{"compound": "monoclinic Tl2TbDyS4", "space_group": "P2/m", "method": "r2SCAN+rVV10", "hole effective mass perpendicular to the ab plane [m_e]": 0.20, "b-axis hole mass m_h,b [m_e]": 0.59, "a-axis hole mass m_h,a [m_e]": 0.59}
{"compound": "C2H6N4S", "space_group": "C2/c", "method": "r2SCAN+rVV10", "b-axis hole mass m_h,b [m_e]": 7.5, "hole effective mass at 6 degrees from the crystallographic a direction [m_e]": 9.0, "hole effective mass at 6° from the normal to the ab plane [m_e]": 25}
{"compound": "monoclinic SmPuN2Br", "space_group": "P21/m", "method": "r²SCAN", "b-axis hole mass m_h,b [m_e]": 1.9, "c-axis hole effective mass [m_e]": 3.3}
{"compound": "rhombohedral BaMg(SeO4)2", "space_group": "R-3", "method": "r²SCAN", "hole effective mass in the ab plane [m_e]": 4.1, "c-axis hole effective mass [m_e]": 22}
{"compound": "rhombohedral TiS2", "space_group": "R-3m", "method": "r2SCAN+rVV10", "hole effective mass in the ab plane [m_e]": 0.18, "c-axis hole effective mass [m_e]": 5.0}
{"compound": "orthorhombic SrLa4Al4TiO15", "space_group": "Pmma", "method": "r²SCAN", "a-axis hole mass m_h,a [m_e]": 1.5, "b-axis hole mass m_h,b [m_e]": 3.2, "c-axis hole effective mass [m_e]": 4.2}
{"compound": "hexagonal Sr(OH)Cl", "space_group": "P63mc", "method": "r²SCAN", "hole effective mass in the ab plane [m_e]": 17, "c-axis hole effective mass [m_e]": 5.7}
{"compound": "Mg2CrWO6", "space_group": "P21/c", "method": "r2SCAN+U", "a-axis hole mass m_h,a [m_e]": 1.8, "b-axis hole mass m_h,b [m_e]": 1.9, "hole effective mass perpendicular to the ab plane [m_e]": 3.9}
{"compound": "monoclinic CuAuSe4", "space_group": "P21/m", "method": "r²SCAN", "b-axis hole mass m_h,b [m_e]": 0.36, "hole effective mass at 25 degrees from the crystallographic a direction [m_e]": 0.51, "hole effective mass at 25° from the normal to the ab plane [m_e]": 1.8}
{"compound": "monoclinic La5As2O10Cl", "space_group": "C2/m", "method": "r²SCAN", "m_h at 2° to [001] [m_e]": 3.4, "b-axis hole mass m_h,b [m_e]": 8.3, "hole effective mass at 2° from the a* axis [m_e]": 13}
{"compound": "rhombohedral In7Se10", "space_group": "R32", "method": "r2SCAN+rVV10", "hole effective mass in the ab plane [m_e]": 4.1, "c-axis hole effective mass [m_e]": 4.6}
{"compound": "tetragonal CsTlPbF4", "space_group": "I4mm", "method": "r²SCAN", "hole effective mass in the ab plane [m_e]": 0.46}
{"compound": "K5AsS4F2", "space_group": "Amm2", "method": "r2SCAN+rVV10", "b-axis hole mass m_h,b [m_e]": 1.8, "c-axis hole effective mass [m_e]": 5.7}
{"compound": "hexagonal ErMnO3", "space_group": "P63cm", "method": "r2SCAN+U", "hole effective mass in the ab plane [m_e]": 4.5, "c-axis hole effective mass [m_e]": 20}
{"compound": "monoclinic LaMoO4Cl", "space_group": "P21/c", "method": "r²SCAN", "b-axis hole mass m_h,b [m_e]": 0.93, "c-axis hole effective mass [m_e]": 1.9}
{"compound": "triclinic RbCuUS4", "space_group": "P-1", "method": "r²SCAN", "m_h at 5° to [001] [m_e]": 4.5, "hole effective mass at 11 degrees from the crystallographic a direction [m_e]": 8.6, "effective mass of holes at 11° to the ac-plane normal [m_e]": 40}
{"compound": "YAg3S3", "space_group": "R-3", "method": "r²SCAN", "hole effective mass in the ab plane [m_e]": 1.1, "c-axis hole effective mass [m_e]": 0.43}
{"compound": "orthorhombic TlCuNpS3", "space_group": "Cmcm", "method": "r²SCAN", "c-axis hole effective mass [m_e]": 2.1, "a-axis hole mass m_h,a [m_e]": 2.4, "b-axis hole mass m_h,b [m_e]": 13}
{"compound": "triclinic C20H28Ag2N4O10S2", "space_group": "P-1", "method": "r2SCAN+rVV10", "hole eff. mass (22° from [1−10]) [m_e]": 1.7, "hole eff. mass (17° from [110]) [m_e]": 4.4}
{"compound": "orthorhombic Cu3I2Cl", "space_group": "Imm2", "method": "r2SCAN+rVV10", "a-axis hole mass m_h,a [m_e]": 0.54, "c-axis hole effective mass [m_e]": 1.2, "b-axis hole mass m_h,b [m_e]": 2.9}
{"compound": "triclinic C10H20O4", "space_group": "P-1", "method": "r2SCAN+rVV10", "hole effective mass at 5° from the b axis [m_e]": 16, "hole effective mass at 5° from the a* axis [m_e]": 22}
{"compound": "monoclinic Rb3Sr2NpSe6", "space_group": "C2/m", "method": "r2SCAN+rVV10", "a-axis hole mass m_h,a [m_e]": 2.0, "b-axis hole mass m_h,b [m_e]": 42}
{"compound": "monoclinic SmCoB5O10", "space_group": "P21/c", "method": "r2SCAN+U", "m_h at 5° to [001] [m_e]": 25, "b-axis hole mass m_h,b [m_e]": 27}
{"compound": "La2SiO4Se", "space_group": "Pbcm", "method": "r²SCAN", "b-axis hole mass m_h,b [m_e]": 0.37, "a-axis hole mass m_h,a [m_e]": 9.8}
{"compound": "triclinic C11H12ClF3N2O2RuS", "space_group": "P-1", "method": "r2SCAN+rVV10", "hole effective mass at 7 degrees from the crystallographic a direction [m_e]": 7.2, "effective mass of holes at 13° to the ac-plane normal [m_e]": 32}
{"compound": "monoclinic SrNbSi2O7", "space_group": "C2", "method": "r²SCAN", "hole eff. mass (25° from [101]) [m_e]": 9.8, "b-axis hole mass m_h,b [m_e]": 35}
{"compound": "monoclinic GeSi2O6", "space_group": "C2/c", "method": "r²SCAN", "hole effective mass at 9° from the a* axis [m_e]": 2.1, "b-axis hole mass m_h,b [m_e]": 4.3, "m_h at 9° to [001] [m_e]": 5.2}
{"compound": "orthorhombic Rb3LaO3", "space_group": "Imma", "method": "r²SCAN", "a-axis hole mass m_h,a [m_e]": 1.7, "b-axis hole mass m_h,b [m_e]": 2.9}
{"compound": "triclinic KNaCo2Br8", "space_group": "P1", "method": "r2SCAN+U+rVV10", "m_h at 2° to [001] [m_e]": 5.0, "hole effective mass at 3° from the a* axis [m_e]": 9.3, "hole effective mass at 3° from the b axis [m_e]": 11}
{"compound": "Li3ScP2", "space_group": "P-3m1", "method": "r²SCAN", "hole effective mass in the ab plane [m_e]": 0.91, "c-axis hole effective mass [m_e]": 0.14}
{"compound": "LaBiO4", "space_group": "C2/c", "method": "r²SCAN", "hole effective mass at 2° from the normal to the ab plane [m_e]": 3.0, "b-axis hole mass m_h,b [m_e]": 3.2, "hole effective mass at 2 degrees from the crystallographic a direction [m_e]": 6.2}
{"compound": "rhombohedral Na2TlLaCl6", "space_group": "R3", "method": "r2SCAN+rVV10", "hole effective mass in the ab plane [m_e]": 4.5, "c-axis hole effective mass [m_e]": 5.6}